Formula	Space group	Case	Functional	Remark	Energy of substitution [eV]
K2VFCl4	P4/mmm	Co(V), 1 in 4	r²SCAN	-	3.17
ordered CaMg0.5Zn1.5	P6_3/mmc	Ag(Mg), 1 in 6	GGA-PBEsol	-	-0.41
Ga2Al4N3P3	P3m1	In(Ga) (4-fold site), 1 in 8	r²SCAN	-	1.26
CoNi2Sn4	R-3m	Fe(Ni), 1 in 8	MACE-MPA-0 (machine-learned potential)	-	0.86
Sr2Pd3ZnSi4	C222	Ga(Si) (site 3 of 3), 1 in 12	HSE	-	-0.09
Nb3Al2C	P4_132	Ni(Al), 1 in 8	SOGGA	-	-0.01
HfCuSn	P31m	Li substituting for Cu, 1 in 9	HSE	-	-0.38
Zr5Te6	P-3m1	Sn(Zr) (site 4 of 4), 1 in 15	r²SCAN	-	2.71
L12 Au3Cu	-	Ga(Cu), 1 in 8	GGA-PBEsol	-	-0.32
Mg2Cd4Se5Te	P3m1	Zn substituting for Mg (next to 3 Se and 1 Te), 1 in 8	GGA-PBEsol	-	1.25
Cu2ZnSiS2Te2	Fmm2	Bi substituting for Te, 1 in 8	SCAN+rVV10	doubtful: it includes the strain energy of another functional's geometry	1.20
LaAsO4	I4_1/a	Ge(As), 1 in 4	optB88-vdW	doubtful: it includes the strain energy of another functional's geometry	0.78
Pd3Ag13	Amm2	Zn(Ag) (site 4 of 7), 1 in 26	GGA-PBEsol	-	-0.23
GeS2O8	C2/m	P substituting for O (site 2 of 3), 1 in 24	r2SCAN+D3(BJ)	-	4.78
MoAs2	C2/m	Si substituting for Mo, 1 in 12	PET-OMat-S (machine-learned potential)	-	2.26
Hf3Zr2TiN6	P-3m1	O(N) (site 2 of 3), 1 in 24	r2SCAN+D3(BJ)	doubtful: it includes the strain energy of another functional's geometry	-1.18
ordered Ge3.5Si2.5C	R3m	Ga(Ge) (site 7 of 7), 1 in 21	GGA-PBEsol	-	0.21
stannite Cu2CdGeSe4	I-42m	Na substituting for Ge, 1 in 4	PET-OMAD-S (machine-learned potential)	-	0.86
SnTe2	P6_3mc	I(Te) (site 1 of 2), 1 in 16	HSE	doubtful: it includes the strain energy of another functional's geometry	-0.69
In6Al2N5P3	P1	Ge(Al) (next to 1 N), 1 in 4	MACE-MPA-0 (machine-learned potential)	-	1.87
PdNb2S4Se2	C2/m	Ga substituting for Pd, 1 in 5	rVV10	-	0.45
Ta3B2	P4/mbm	Nb(Ta) (12-fold site), 1 in 24	PET-OMat-S (machine-learned potential)	-	0.08
MgScNb2N4	P2/m	C(N) (next to 2 Mg, 3 Nb and 1 Sc), 1 in 16	AM05	doubtful: it includes the strain energy of another functional's geometry	2.32
Rb2SrCaAs2	P-4m2	Sb substituting for As, 1 in 8	HSE	doubtful: it includes the strain energy of another functional's geometry	0.11